When MgB2C (Cmmm) (spin-orbit: if heavy) is calculated with DFT-r2SCAN, the ρph(300 K) along the best-conducting direction (r2SCAN, SOC-corrected where applicable) is 9.52 micro-ohm cm, the resistivity along the most resistive direction divided by that along the least resistive (r²SCAN, any spin-orbit correction included) is 1.03, the Ziman resistivity ρe-ph at T = 77 K (r²SCAN plus SOC correction, if any) is 0.39 micro-ohm cm, the r2SCAN phonon-limited temperature coefficient of resistivity α at 300 K with any correction for spin-orbit coupling is 0.559 % per K, the electron transport relaxation time τtr at 300 K (Drude model, r2SCAN, incl. any SOC correction) is 18.0 fs and the Drude plasma frequency from r2SCAN, SOC-corrected where applicable is 5.29 eV.
When orthorhombic Tb3HfS6 (Pnnm) is calculated with r2SCAN+rVV10, the largest intraband plasma frequency is 3.25 eV and the plasma frequency anisotropy ωp,max/ωp,mid is 3.8.
We ran DFT-r2SCAN on the tetragonal AgAlSi2As4 (100) surface (I-42m) (remark: may be polar) and found that its γ_surf is 0.79 J/m^2.
When orthorhombic ZnInNS (Pmn21) is calculated with r2SCAN+rVV10, the atomic volume is 17.2 Å^3/atom.
We ran optB86b-vdW on rhombohedral HgPoS2 (R-3m) and found that its crystallographic density Dx is 7.05 g/cm³, its energy above the convex hull of competing phases is 57 meV atom⁻¹ and its total density of states (TDOS) at EF is 0.01 per eV per atom.
When tetragonal Be2PoTe (P-4m2) is calculated with r2SCAN+rVV10, from the elastic constants, the longitudinal elastic wave velocity of the polycrystalline aggregate is 4.17 km/s, the polycrystalline transverse sound velocity is 2.49 km/s and the Debye temperature θD calculated from elastic constants is 284 K.
We ran Meep, on r2SCAN with the gap of HSE06 on SrSc2S4 (Pnma) and found that its 193 nm extinction ratio as a wire-grid polarizer is 31.2 dB and its wire-grid transmittance T at λ = 193 nm is 27 %.
When the cubic K6Mg3As4S12 (211) surface (I-43d) is calculated with DFT-r2SCAN, the γ_surf is 0.30 J/m^2.
When zinc-blende AlP (F-43m) is calculated with DFT (LDA), the reflectivity at 58.4 nm (TDDFT) is 4.5 %, the reflectivity at 30.4 nm (TDDFT) is 0.16 %, the absorption length at 58.4 nm (TDDFT) is 67.3 nm and the absorption length at 30.4 nm (TDDFT) is 277.5 nm.
When monoclinic Cs2Hg2ZnSiSe6 (C2/c) (temperature: 300) is calculated with Boltzmann equation in r2SCAN, the average frequency-normalised phonon broadening at 300 K at the r2SCAN level is 8.8 %.
When monoclinic Zr3TaO3NS4 (P21) is calculated with DFT-HSE06, the computed VBM–CBM gap is 3.03 eV.
We ran DFT-r2SCAN on monoclinic K3Na3Sc2In4O12 (C2/m) and found that its computed VBM–CBM gap is 3.34 eV.